{"formula": "ordered InP0.5Sb0.5", "sg": "C2/m", "xc": "LDA", "remark": "doubtful: it includes the strain energy of another functional's geometry", "ΔEf [eV/atom]": 0.0}
{"formula": "KRhSe2", "sg": "R3m", "xc": "mBEEF", "ΔEf [eV/atom]": -0.8}
{"formula": "Hf3ZrTi2Au3Cu3", "sg": "Cmm2", "xc": "r²SCAN", "ΔEf [eV/atom]": -0.3}
{"formula": "MgSn5", "sg": "Cmmm", "xc": "BEEF-vdW", "ΔEf [eV/atom]": 0.0}
{"formula": "In4SbP3", "sg": "Cm", "xc": "r²SCAN", "ΔEf [eV/atom]": -0.3}
{"formula": "Cu2AgNi3O6", "sg": "C2/m", "xc": "r²SCAN", "remark": "doubtful", "ΔEf [eV/atom]": -0.8}
{"formula": "Ba4ZnIn", "sg": "P4/mmm", "xc": "r²SCAN", "ΔEf [eV/atom]": -0.3}
{"formula": "YPt4In", "sg": "F-43m", "xc": "r2SCAN+rVV10", "ΔEf [eV/atom]": -0.9}
{"formula": "Pb3Ge3Si2", "sg": "Pmm2", "xc": "r²SCAN", "ΔEf [eV/atom]": 0.3}
{"formula": "ordered In0.8Al0.2As", "sg": "I-4m2", "xc": "HSE06", "ΔEf [eV/atom]": -0.4}
{"formula": "K2Na2Cd4Bi3As", "sg": "I4mm", "xc": "r²SCAN", "ΔEf [eV/atom]": -0.4}
{"formula": "CoB", "sg": "I41/amd", "xc": "TM", "remark": "doubtful: it includes the strain energy of another functional's geometry", "ΔEf [eV/atom]": -0.4}
{"formula": "Cd2Hg2ZnTe5", "sg": "R3m", "xc": "rMS-RPBEl", "remark": "doubtful: it includes the strain energy of another functional's geometry", "ΔEf [eV/atom]": -0.3}
{"formula": "Cu2CrInO4", "sg": "C2/m", "xc": "r²SCAN", "remark": "not the ground state", "ΔEf [eV/atom]": -1.5}
{"formula": "W2Co", "sg": "Fmmm", "xc": "SCAN", "remark": "doubtful: it includes the strain energy of another functional's geometry", "ΔEf [eV/atom]": 0.2}
{"formula": "Mg3Pb3Se5Te", "sg": "P3m1", "xc": "GGA-PBEsol", "ΔEf [eV/atom]": -0.7}
{"formula": "AgCdAlS3", "sg": "Cm", "xc": "r²SCAN", "ΔEf [eV/atom]": -0.9}
{"formula": "ordered Rb0.75K0.25I", "sg": "Cmmm", "xc": "HSE06", "ΔEf [eV/atom]": -1.7}
{"formula": "NbW2MoSi8", "sg": "Cmmm", "xc": "GGA-PBEsol", "ΔEf [eV/atom]": -0.5}
{"formula": "ordered YSc0.5Ga0.5N2", "sg": "R3m", "xc": "PET-OMAD-S+D3(BJ) (machine-learned potential)", "ΔEf [eV/atom]": -1.6}
{"formula": "Ag4Cl3Br", "sg": "Pm-3m", "xc": "r²SCAN", "ΔEf [eV/atom]": -0.6}
{"formula": "NaBeP", "sg": "P4/nmm", "xc": "GGA-PBEsol", "ΔEf [eV/atom]": -0.5}
{"formula": "Sn3InO", "sg": "Pm-3m", "xc": "LDA", "ΔEf [eV/atom]": -0.4}
{"formula": "In5N2PAs2", "sg": "Cm", "xc": "SevenNet-l3i5 (machine-learned potential)", "ΔEf [eV/atom]": 0.0}
{"formula": "HfPtCuZn", "sg": "F-43m", "xc": "GAM", "ΔEf [eV/atom]": -0.4}
{"formula": "Ge2O3", "sg": "P21/c", "xc": "GGA-PBEsol", "ΔEf [eV/atom]": -1.4}
{"formula": "Zr2CuSn", "sg": "P4/mmm", "xc": "LAK", "ΔEf [eV/atom]": -0.2}
{"formula": "ordered Mg0.25Zn0.75Se0.25Te0.5S0.25", "sg": "Pm", "xc": "GGA-PBEsol", "ΔEf [eV/atom]": -0.6}
{"formula": "SrCu3Ga", "sg": "I4mm", "xc": "LDA", "remark": "doubtful: it includes the strain energy of another functional's geometry", "ΔEf [eV/atom]": -0.1}
{"formula": "Hf4AgCu", "sg": "P4/mmm", "xc": "TM", "ΔEf [eV/atom]": -0.1}
{"formula": "ZrHf2Ru3", "sg": "P4/mmm", "xc": "r2SCAN+SOC", "ΔEf [eV/atom]": -0.8}
{"formula": "LaRh2Zn2B", "sg": "P4/mmm", "xc": "MACE-MPA-0 (machine-learned potential)", "ΔEf [eV/atom]": -0.6}